DFT results

[DFT-r2SCAN] Co₃Ta (P6₃/mmc, #194) (remark: the magnetic order is undecided): highest magnetic moment on any atom = 0.85 μB, abs(P(EF)) = 90 %
[DFT-r2SCAN] MgMnRh₂ (P4/mmm, #123): highest magnetic moment on any atom = 3.79 μB, volume magnetization μ0M = 0.00 T, abs(P(EF)) = 0.0 %, energy of the lowest non-ferromagnetic order relative to the ferromagnetic state = -145 meV per magnetic atom
[r²SCAN+rVV10] Cl₃CrK (P2/m, #10): highest magnetic moment on any atom = 3.25 μB, volume magnetization μ0M = 0.00 T, energy of the lowest non-ferromagnetic order relative to the ferromagnetic state = -33 meV per magnetic atom
[DFT-PBE] inverse trirutile Cr2WO6 (P42/mnm): highest magnetic moment on any atom = 2.25 μB, volume magnetization μ0M = 0.00 T, energy of the lowest non-ferromagnetic order relative to the ferromagnetic state = -46 meV per magnetic atom [observed: ordered moment = 2.14 μB (for Cr, 4.2 K)]
[DFT-PBE] LiNiCrF6 (P42nm): highest magnetic moment on any atom = 2.35 μB, volume magnetization μ0M = 0.12 T, energy of the lowest non-ferromagnetic order relative to the ferromagnetic state = -25.2 meV per magnetic atom
[DFT-r2SCAN] AlBeFe₂ (I4/mmm, #139): highest magnetic moment on any atom = 2.56 μB, volume magnetization μ0M = 0.00 T, abs(P(EF)) = 0.0 %, energy of the lowest non-ferromagnetic order relative to the ferromagnetic state = -46 meV per magnetic atom
[DFT-r2SCAN] cobalt carbodiimide (P6₃/mmc, #194): highest magnetic moment on any atom = 2.44 μB, volume magnetization μ0M = 0.00 T
[DFT-r2SCAN] Ca2EuO3 (P-3m1) (remark: the magnetic order is undecided): highest magnetic moment on any atom = 6.63 μB, volume magnetization μ0M = 0.00 T, abs(P(EF)) = 0.0 %, energy of the lowest non-ferromagnetic order relative to the ferromagnetic state = 0.0 meV per magnetic atom
[DFT-r2SCAN] EuN₄Nb₂V (P3̄m1, #164): highest magnetic moment on any atom = 6.45 μB, volume magnetization μ0M = 1.05 T, abs(P(EF)) = 91 %, energy of the lowest non-ferromagnetic order relative to the ferromagnetic state = 25 meV per magnetic atom
[DFT-r2SCAN] NaVH4 (P4/mmm): highest magnetic moment on any atom = 1.27 μB, volume magnetization μ0M = 0.00 T, abs(P(EF)) = 0.0 %, energy of the lowest non-ferromagnetic order relative to the ferromagnetic state = -125 meV per magnetic atom
[r²SCAN+U] F₆FeLu (Fm3̄m, #225) (remark: the magnetic order is undecided): highest magnetic moment on any atom = 4.12 μB, volume magnetization μ0M = 0.00 T, energy of the lowest non-ferromagnetic order relative to the ferromagnetic state = -3 meV per magnetic atom
[DFT-PBE] FeRh₂Sc (P4/mmm, #123): highest magnetic moment on any atom = 3.29 μB, volume magnetization μ0M = 0.00 T, abs(P(EF)) = 0.0 %, energy of the lowest non-ferromagnetic order relative to the ferromagnetic state = -20 meV per magnetic atom
[DFT-r2SCAN] FePtO4 (P2/c): highest magnetic moment on any atom = 3.27 μB, volume magnetization μ0M = 0.00 T, abs(P(EF)) = 0.0 %, energy of the lowest non-ferromagnetic order relative to the ferromagnetic state = -17 meV per magnetic atom
[r²SCAN+U+rVV10] GaMoO₃ (C2/m, #12): highest magnetic moment on any atom = 1.71 μB, volume magnetization μ0M = 0.00 T, energy of the lowest non-ferromagnetic order relative to the ferromagnetic state = -68 meV per magnetic atom
[DFT-r2SCAN] AgF₄Na₂ (P2₁/c, #14): highest magnetic moment on any atom = 0.56 μB, volume magnetization μ0M = 0.00 T, energy of the lowest non-ferromagnetic order relative to the ferromagnetic state = -1 meV per magnetic atom
[DFT-r2SCAN] Ba₂NiO₆Sn (Fm3̄m, #225): highest magnetic moment on any atom = 2.00 μB, volume magnetization μ0M = 0.34 T
[DFT-r2SCAN] MnO₆Sr₄ (I4/mmm, #139): highest magnetic moment on any atom = 2.39 μB, volume magnetization μ0M = 0.00 T, energy of the lowest non-ferromagnetic order relative to the ferromagnetic state = -88 meV per magnetic atom
[r²SCAN+rVV10] zircon-type europium(III) arsenate (remark: the magnetic order is undecided): highest magnetic moment on any atom = 5.92 μB, volume magnetization μ0M = 0.86 T, energy of the lowest non-ferromagnetic order relative to the ferromagnetic state = 1 meV per magnetic atom
[r²SCAN+rVV10] CsTe₂V (C2/c, #15) (remark: the magnetic order is undecided): highest magnetic moment on any atom = 1.98 μB, volume magnetization μ0M = 0.15 T, energy of the lowest non-ferromagnetic order relative to the ferromagnetic state = 1 meV per magnetic atom
[DFT-PBE] TaMnP (Pnma): highest magnetic moment on any atom = 0.50 μB, volume magnetization μ0M = 0.00 T, abs(P(EF)) = 0.0 %, energy of the lowest non-ferromagnetic order relative to the ferromagnetic state = -6 meV per magnetic atom
[DFT-r2SCAN] Co₄MnTh (Cmmm, #65): highest magnetic moment on any atom = 3.55 μB, volume magnetization μ0M = 1.19 T, abs(P(EF)) = 59 %, energy of the lowest non-ferromagnetic order relative to the ferromagnetic state = 79 meV per magnetic atom
[r²SCAN+U] Ba3FeOsO7 (I4mm): highest magnetic moment on any atom = 3.84 μB, volume magnetization μ0M = 0.00 T, energy of the lowest non-ferromagnetic order relative to the ferromagnetic state = -159 meV per magnetic atom
[DFT-r2SCAN] Ni₂Y (P6/mmm, #191): highest magnetic moment on any atom = 0.40 μB, volume magnetization μ0M = 0.00 T, abs(P(EF)) = 0.0 %, energy of the lowest non-ferromagnetic order relative to the ferromagnetic state = -4 meV per magnetic atom
[DFT-r2SCAN] CoNiO₄ (P2/m, #10): highest magnetic moment on any atom = 0.84 μB, volume magnetization μ0M = 0.00 T, energy of the lowest non-ferromagnetic order relative to the ferromagnetic state = -28 meV per magnetic atom